First-principles data

rMS-RPBEl gives Y2PtTe [R-3m] (remark: doubtful: it includes the strain energy of another functional's geometry) a formation energy of -1.3 eV per atom. MACE-MPA-0 (machine-learned potential) predicts that CoSbTe [P2_1/c] has a formation energy of -0.2 eV per atom. TPSS predicts that CsRbCdPb [Ama2] (remark: doubtful: it includes the strain energy of another functional's geometry) has a formation energy of -0.1 eV per atom. r²SCAN predicts that ordered In0.6Al0.4P0.8As0.2 [Imm2] has a formation energy of -0.5 eV per atom. SevenNet-l3i5 (machine-learned potential) predicts that intermetallic V2CoNi5 [I4/mmm] has a formation energy of -0.2 eV per atom. revTPSS gives Hf6B3N2 [C2/m] (remark: doubtful: it includes the strain energy of another functional's geometry) a formation energy of -1.0 eV per atom. PBEsol gives intermetallic CoPdNi2 [I-4m2] a formation energy of 0.0 eV per atom. PBEsol predicts that ordered Zn0.75Hg0.25S [P6_3mc] has a formation energy of -0.6 eV per atom. SG4 gives ordered Mg0.5Cd0.5S [Cm] (remark: doubtful: it includes the strain energy of another functional's geometry) a formation energy of -0.9 eV per atom. rMS-RPBEl predicts that zirconium niobium tungsten nitride (ZrNbW2N4) [P-6m2] (remark: doubtful: it includes the strain energy of another functional's geometry) has a formation energy of -0.5 eV per atom. MS-B86bl predicts that intermetallic Mg6Rh2Pd [P-3m1] (remark: doubtful: it includes the strain energy of another functional's geometry) has a formation energy of -0.4 eV per atom. PBEsol gives Cd4HgS3Se2 [R3m] a formation energy of -0.5 eV per atom.